Simulation summary

| compound | symmetry | system | functional | remark | result |
|---|---|---|---|---|---|
| Zr3WTiC5 | R3m | - | SevenNet-l3i5 (machine-learned potential) | - | B_0 257 GPa |
| NaGa4 | I4/mmm | (100) surface, 4.2 Å film | DFT-r2SCAN | - | surface energy σ 0.65 J m-2 |
| tungsten dioxide (WO2) | - | (100)-oriented slab, thickness ≈ 10 Å, Se substituted for the outermost O | DFT-PBEsol | - | average nearest-neighbor distance ⟨d_NN⟩ 2.039 angstrom; thickness excluding van der Waals radii 11.55 angstrom; distance from a substituted site to the nearest host atom in the film 2.494 angstrom |
| rhombohedral Li2MgMn3O8 | R-3m | neutral Vac_O defect (next to 1 Li and 3 Mn), 28-atom supercell, referenced to the pure elements | WC | doubtful: it includes the strain energy of another functional's geometry | defect formation enthalpy ΔH_f 3.99 eV |
| (010) orthorhombic WMo2 surface | Fmmm | 4.4 Å thick film | DFT-PBEsol | - | work function Φ 4.56 eV |
| beta-MoSi2 | P6222 | (0001) surface, 6.6 Å film | DFT-r2SCAN | doubtful: it includes the strain energy of another functional's geometry | surface energy σ 2.15 J m-2 |
| trigonal La2PdPt3Ga3Al3 | P3m1 | - | revTPSS | doubtful: it includes the strain energy of another functional's geometry | heat of formation -0.90 eV per atom |
| monoclinic CsK2Cl3 | C2/m | - | DFT (LDA) | - | mean atomic volume 27.1 Å^3/atom |
| Ti3MoAl8 | Amm2 | neutral Ti-on-Al antisite (next to 8 Al, 2 Mo and 2 Ti), 36-atom cell | DFT-PBEsol | - | density of states N(E) averaged over approximately E_F ± 0.4 eV 0.562 states/eV per atom |
| HfTiGe2Si2 | C2 | - | PET-MAD-S 1.6 (machine-learned potential) | - | heat of formation -0.42 eV per atom |
| monoclinic Ga4AlP4As | Cm | - | DFT-PBEsol | - | directional harmonic mean hole mass ⟨1/m_h*⟩⁻¹ 0.213 m0 |
| wurtzite boron arsenide | P63mc | Se_As defect, -2% biaxial strain in the (0001) plane, 1/18 doping | DFT-PBEsol | doubtful | total spin moment per cell 0.246 Bohr magnetons; largest local magnetic moment (spin contribution) 0.010 Bohr magnetons |